Simulation summary

r2SCAN run on orthorhombic perovskite barium cerate (space group Pnma, No. 62), neutral cerium vacancy finished: change in net magnetic moment per vacancy = 2 Bohr magnetons
r2SCAN run on In₂AlN₃ (space group Cmc2₁, No. 36) (remark: no self-trapped carrier was found) finished: self-trapping energy for holes = 0.00 eV
r2SCAN run on La2Ni2Ir (space group Cmce) finished: formation energy = -0.49 eV atom⁻¹
r2SCAN run on Pd6In2B (space group Fm-3m), (110) surface finished: γ_surf = 1.50 J/m^2
r2SCAN run on CuAlSn₂As₄ (space group I4̄, No. 82) finished: net spin moment = 0.00 μB/atom
the study of doping limits (r2SCAN+rVV10, against HSE06's band edges) run on Na₃NbSe₄ (space group Fdd2, No. 43) finished: upper limit of the Fermi level under n-type doping, measured down from the CBM = 0.26 eV
HSE06 run on AgMgZnAlTe₄ (space group Pc, No. 7) finished: theoretical bandgap energy = 2.52 eV
r2SCAN run on SrNi₂Pt₃ (space group P6/mmm, No. 191) finished: V/N = 16.9 Å³/atom
derived from HSE06, and from the study of self-trapping (r2SCAN, with the carrier's self-interaction removed), with any spin-orbit correction run on K2MgSnO4 (space group Pc) finished: theoretical bandgap with any SOC correction, minus the depth of the hole polaron level = 2.49 eV
r2SCAN run on Pb7Cr8PoO32 (space group P1) (remark: the magnetic order is undecided) finished: net spin moment = 0.04 μB/atom
band alignment in G0W0 (on r2SCAN's bands) run on aluminum orthoborate(110) (space group C2/c, No. 15) finished: IP (G0W0) = 9.44 eV, electron affinity from one-shot GW = -0.78 eV
r2SCAN run on SrZr₂RuSb (space group P4/nmm, No. 129) finished: crystallographic density D_x = 6.54 g/cm³, signed distance to the hull of all other phases (positive above) = 89 meV/atom, energy of cohesion = 5.18 eV atom⁻¹, DOS at the Fermi level = 0.41 per eV per atom